DFT results

The (11-20) surface of Nb3WC4 (space group R-3m) (6.3 Å film) was studied in HSE12, where its computed electronic band gap equals 0.0 eV.

Within EV93, MgHfBi (space group No. 69) is found to have a computed electronic band gap of 0.0 eV.

the SnSi4C2Ge3 (100) surface (space group No. 44) (d_slab = 3.5 Å) was studied in DFT-HSE06, where its computed electronic band gap equals 1.6 eV.

Sc2Pd2Ge3 (space group No. 63) was studied in r2SCAN+SOC, where its computed electronic band gap equals 0.0 eV.

Within PBEsol+DMFT, NiRu3Co4Si3Ge (space group No. 6) is found to have a computed electronic band gap of 0.0 eV.

the CsBeF3 (001) surface (space group No. 19) (d_slab = 12.9 Å) was studied in HISS, where its computed electronic band gap equals 9.2 eV.

The (001) surface of RhPt8Al2 (space group C2/m) (5.9 Å film) was studied in TM, where its computed electronic band gap equals 0.0 eV.

CdAtCl (space group No. 5) was studied in HISS+SOC, where its computed electronic band gap equals 2.7 eV.

Within DFT-HSE06, the Ag2SbS3 (010) surface (space group No. 44) (d_slab = 11.8 Å) (remark: doubtful: the cell's symmetry or starting geometry may have kept it from a lower structure) is found to have a computed electronic band gap of 0.0 eV.

Ni8Zr7Ti (space group No. 139) was studied in DFT-PBEsol, where its computed electronic band gap equals 0.0 eV.

Within DFT-HSE06, In4Sn4BiSb3 (space group P3m1) is found to have a computed electronic band gap of 0.0 eV.

Within DFT-HSE06, the Ta4W (100) surface (space group No. 87) (d_slab = 7.3 Å) is found to have a computed electronic band gap of 0.0 eV.